Simulation summary

With rev-vdW-DF2, we obtain for the AlI$_2$–I bond-breaking step AlI$_3$* → AlI$_2$* + I* on Al-terminated Al$_3$Ti(110) with 3.6 N(CH$_3$)$_2$ nm⁻² preadsorbed (simulation cell of 1.4 nm² in the surface plane) (remark: the barrier may be too high, as the path starts above the reactants' lowest state; the saddle has no imaginary mode on a rigid slab; the layer rearranges into a higher form than its reference, and a lower one may exist) an Al-I bond length in the transition state (breaking bond) of 3.38 angstrom, a Bader charge on the adsorbate in the transition state (net) of -1.15 e and a ZPVE correction to the forward barrier height of 0.00 eV. Calculations on the reaction Al(EtCp)I* → Al(EtCp)* + I* on Al-terminated NiAl(100) with rev-vdW-DF2 (remark: close to its periodic image, so may depend on the cell's size) yield an Al-I bond length in the transition state (breaking bond) of 3.36 angstrom, a magnitude of the TS imaginary frequency with the slab atoms held fixed of 19 1/cm, a Bader charge on the adsorbate in the transition state (net) of -3.16 e and a ZPVE correction to the forward barrier height of -0.02 eV.